Simulation summary

| Formula | Case | Functional | Remark | ¹⁷O quadrupolar coupling constant C_Q [MHz] |
|---|---|---|---|---|
| InGaZnO4 in the amorphous state | O atom (bonded to 2 In, 1 Ga and 1 Zn at 1.89 to 2.25 Å), defect-free, quenched sample 4 | HSE06 on r2SCAN geometries | such values missed their lab check; a learned potential made the glass | 2.74 |